Computed values

With r²SCAN+U+rVV10, we obtain for Ag₂PbMnBr₈ (P2/m) a magnetisation of 0.11 T and a spin polarisation at Fermi level of 65 %. With DFT (r2SCAN), we obtain for Ca₂Pt₄InGe₃ (P4̄m2) a plasma frequency of 4.58 eV, a rms Fermi velocity of 5.90 ×10⁵ m/s, a resistivity times mean free path of 14.2 ×10⁻¹⁶ Ω m², a lowest plasma frequency of 2.96 eV, a highest plasma frequency of 5.21 eV and a resistivity times mean free path along best axis of 10.8 ×10⁻¹⁶ Ω m². With DFT (r2SCAN), we obtain for Sr₂PdCuIn₄ (Amm2) an interband ε2 (0.5 eV) of 48, an interband ε2 (0.75 eV) of 44, an interband ε2 (1 eV) of 33, an interband ε2 (1.25 eV) of 25, an interband ε2 (1.5 eV) of 21 and an interband ε2 (2 eV) of 16. Calculations on TaSbO₄ (Cmc2₁) with DFT (r2SCAN) yield a formation energy of -2.4 eV/atom. With DFT (r2SCAN), we obtain for Pd₂AuIn (Fm3̄m) an interband ε2 (0.5 eV) of 31, an interband ε2 (0.75 eV) of 19, an interband ε2 (1 eV) of 6.7, an interband ε2 (1.25 eV) of 4.0, an interband ε2 (1.5 eV) of 6.5 and an interband ε2 (2 eV) of 9.1. Calculations on Pb₂TiO₄ (Pnma) with DFT (r2SCAN) yield an electrons per atom (filled shells, O 2p) of 4.9 and a band centre from the valence band top (filled shells, O 2p) of -2.51 eV. With DFT (r2SCAN), we obtain for PaPt₂Zn (R3̄m) a formation energy of -0.9 eV/atom. With DFT (r2SCAN), we obtain for HfTi₂Se (Cmcm) an absorption of a small sphere in water (400 to 700 nm) of 13 μm²/μm³ and an absorption of a small sphere in water (700 to 1350 nm) of 4.7 μm²/μm³. Calculations on Mn₃Sc₃S₈ (C2/m) with DFT (r2SCAN) yield an electron density of states mass of 2.6 m_e, an effective density of conduction states at 300 K of 1.1e+20 per cm³, a distance to the next conduction band of its spin of 1.11 eV, a hole mass of 2.7 m_e, a hole density of states mass of 3.9 m_e and an effective density of valence states at 300 K of 1.9e+20 per cm³. With r²SCAN+U shifted to the HSE06 gap, we obtain for BaV₁₀O₁₅ (Cmce) a refractive index at 589 nm (along a) of 3.00, a refractive index at 589 nm (along b) of 2.86 and a refractive index at 589 nm (along c) of 3.66. Calculations on CuGeSe3 (C2/m) with r²SCAN+rVV10 yield a bulk modulus of 34 GPa. With DFT (r2SCAN), we obtain for ordered Hg₀.₂₅Zn₀.₇₅S (P4̄3m) a distance to the next valence band of 0.00 eV.